First-principles data

We ran HSE06 on interstitial O atom in the vicinity of the a-Al2O3/a-InGaZn4O7 interface (site in a-Al2O3 at 0.1 Å from interface no. 1, bound to 2 O in the +2 state and to 2 Al plus 3 Zn in the -2 state) (remark: one site in one model; a metastable level; the glass itself may hold the carrier; not converged with the cell's size; its depth differs with its charge; this method missed its lab check; includes rebonding) and found that its charge transition level above the a-InGaZn4O7 VBM for +1 → 0, at the fixed geometry of the initial charge state is 2.26 eV, its reorganisation energy released in charge state 0 after vertical charge transition from +1 is 1.63 eV and its 1D configuration coordinate offset ΔQ, charge states +1/0 is 21.0 amu^½ Å.